Simulation summary

With PET-MAD (a learned potential), we obtain for the Se jump along the Si(IV)–N–Si(IV) linkage with N in place of O in a-SiO₂ model B (across no. 1, θ(Si–O–Si) = 114°) an E_final − E_initial for the jump of 0.0315 eV and a migration barrier height ΔEm of 0.849 eV.
With PET-MAD (a learned potential), we obtain for Si hopping along Si³⁺-NH(for O)-Si⁴⁺ at a Si(110)/SiO2 interface, model D (across 3: Si-O-Si 125°) at +2.0% strain an E_final − E_initial for the jump of 0.536 eV and a migration barrier height ΔEm of 1.49 eV.
With HSE06 (CP2K, on a learned potential's structure), we obtain for Si diffusion via Si⁰-Ge-O (Ge on the Si³⁺ site) in SiO₂/Si(001) interface model A (entry 1, d(Si-Si) = 2.39 Å, ∠Si-O-Si = 118°) an E_final − E_initial for the jump of -0.700 eV and a migration barrier height ΔEm of 0.972 eV.
Calculations on Si migration along O-Si⁴⁺-O at the Si(001)/SiO₂ interface (model A, around site 1, Si-O-Si angles 118° and 132°) with PET-MAD (a learned potential) yield an E_final − E_initial for the jump of -0.995 eV and a migration barrier height ΔEm of 0.214 eV.
With DFT-HSE06, we obtain for S migration along the Si⁰-Si²⁺-O path at the Si(001)/SiO₂ interface under -1.5% strain (model B, entry 55, Si-Si bond length 2.36 Å, Si-O-Si bond angle 153°) an E_final − E_initial for the jump of 2.19 eV and a migration barrier height ΔEm of 3.25 eV.
With HSE06 (CP2K, on relaxed structures), we obtain for Pd migration along the Si⁰–Si³⁺–CH₂ path (CH₂ replacing O) at the Si(111)/SiO₂ interface (model A, entry 45, Si–Si bond length 2.36 Å, Si–O–Si bond angle 141°) an E_final − E_initial for the jump of 1.21 eV and a migration barrier height ΔEm of 1.29 eV.
With HSE06 (VASP, on relaxed structures), we obtain for Ge hopping along Si¹⁺-O-Si²⁺ at a Si(110)/SiO2 interface, model A (across 10: Si-O-Si 139°) at +4.2% strain an E_final − E_initial for the jump of 0.382 eV and a migration barrier height ΔEm of 3.44 eV.
Calculations on O hopping along Ge(for Si³⁺)-CH2(for O)-Si⁴⁺ in amorphous SiO2 with an oxygen vacancy (across 38: Si-O-Si 148°) at +5.0% strain with PET-MAD (a learned potential) yield an E_final − E_initial for the jump of -0.304 eV and a migration barrier height ΔEm of 1.91 eV.